| Formula | Space group | Case | Theory | Remark | Result |
|---|---|---|---|---|---|
| NbB<sub>2</sub> | P6/mmm, #191 | Y<sub>Nb</sub> | PBEsol on r2SCAN geometries | not checked against measurements | heat of solution of yttrium (references: bulk Y and bulk Nb) 0.25 eV |
| ZrB<sub>2</sub> | P6/mmm, #191 | Rh<sub>B</sub> | DFT-r2SCAN | not checked against measurements; may not be converged with the cell's size | heat of solution of rhodium (references: bulk Rh and bulk B) 4.07 eV |